Q: What does ωB97X-D3(BJ) give for the product complex of the gas-phase ligand exchange Pt(acac)2 + SiH2I2 → Pt(acac)I + SiH2IOC(CH3)(CHC(CH3)(O)) (singlet; acac: acetylacetonate)?
A: The Mayer bond order (MBO) of the additional Pt–H bond linking the reactants is 0.56 and the sum of Hirshfeld atomic charges Σq over the fragment from reactant 1 is 0.08 e.